Computed values

In2BP2As in Cm, #8
functional: MS0
remark: doubtful: it includes the strain energy of another functional's geometry
heat of formation: -0.1 eV atom⁻¹